First-principles data

According to r²SCAN + transition-state theory, low-density amorphous InGaZnO4 (mass density 5.24 g/cm³) containing an H_i defect (averaged across samples) (remark: a learned potential made the glass; the activation energy is too high, to judge by measurements) has a log10 of the defect diffusion coefficient in cm²/s at 100 °C, with the Fermi level at the CBM and trapping at charge -1 of -18.4, a log10 of the defect diffusion coefficient in cm²/s at 200 °C, with the Fermi level at the CBM and trapping at charge -1 of -14.9, a log10 of the defect diffusion coefficient in cm²/s at 300 °C, with the Fermi level at the CBM and trapping at charge -1 of -12.7 and a log10 of the defect diffusion coefficient in cm²/s at 400 °C, with the Fermi level at the CBM and trapping at charge -1 of -11.1.